| crystal | symmetry | system | functional | WF [eV] |
|---|---|---|---|---|
| MgSi2B12 | Pnma, orthorhombic | (101) facet, B termination above SiB3, Mg, 2 B, 2 B, B, SiB3, Mg, 3 B, Si, B, 2 B, 2 B, 3 B and Si | r²SCAN | 4.23 |
| D022 titanium trialuminide | - | (101) facet, a half-occupied layer of Al termination above Al and Ti | r²SCAN | 4.38 |
| Ti5Al2N3 | R-3m, rhombohedral | (01-12) facet, Al termination above Ti, Ti, N and TiN | r²SCAN | 3.76 |
| FeV2Ge | Ama2, orthorhombic | (011) facet, a half-occupied layer of Fe termination above VFeGe | r²SCAN | 4.06 |
| SnTi2 | P63/mmc, hexagonal | (0001) facet, TiSn termination above Ti | r²SCAN | 4.25 |
| shandite (Pb2Ni3S2) | - | (10-11) facet, a half-occupied layer of NiPb termination above S | r²SCAN | 4.44 |
| Mg7CuO8 | P4/mmm, tetragonal | (100) facet, CuMg3O4 termination above Mg4O4 | r²SCAN | 3.82 |
| ZnRh3Mg2 | Cmmm, orthorhombic | (110) facet, Mg termination above Rh and Zn | r²SCAN | 3.69 |
| Cu3FeS4 | I-42m | (112) surface, ending in 3.5 S (out of 4 S) over Cu3Fe | r²SCAN | 6.11 |
| Cu2SiTe3 | Imm2, orthorhombic | (011) facet, a half-occupied layer of Cu termination above Te and Cu | r2SCAN+rVV10 | 4.18 |
| Bi2Ni2ZrMg | I-42d, tetragonal | (110) facet, Bi2Ni2ZrMg termination above Bi2Ni2ZrMg | r²SCAN | 3.88 |
| CuPdLa | P-6m2, hexagonal | (10-11) facet, Cu termination above La | r²SCAN | 3.21 |
| V5S4 | I4/m, tetragonal | (110) facet, S termination above V | r²SCAN | 3.72 |
| Hf2Co2Ir2GaAl | P-4m2 | (101) surface, ending in 2 Co over GaAl | r²SCAN | 3.72 |
| LaNiSb | P63/mmc | (10-10) surface, ending in NiSb over 2 La | r²SCAN | 4.09 |
| Ir3Si4 | Pnma, orthorhombic | (001) facet, Si termination above Ir (out of IrSi), a half-occupied layer of Ir, Si, Si, Si (out of IrSi), Ir and Si | r²SCAN | 4.60 |